Simulation summary

Within ωB97M-V//ωB97X-D3(BJ), gaseous SnCl3(NMe2) (name: trichloro(dimethylamido)tin) is found to have a contribution of nitrogen 2p atomic orbitals to the molecular orbital that loses an electron on vertical ionization of 70 %, a contribution of hydrogen 1s atomic orbitals to the molecular orbital that loses an electron on vertical ionization of 17 %, a contribution of chlorine 3p atomic orbitals to the molecular orbital that loses an electron on vertical ionization of 4 % and an RMS radius of the orbital vacated by vertical ionization of 1.6 Å.
the gas-phase reaction Al(CH3CH(CH3)O)(CH3)2 → Al(CH3CH(CH3)O)(CH3) + CH3 was studied in a collision-limit estimate on r²SCAN-D4//PBE0-D3(BJ) with Lindemann falloff (remark: not checked against measurements), where its log10 of the upper limit to the rate constant in s⁻¹ at 300 °C in 100 Pa of N2 equals -11.1.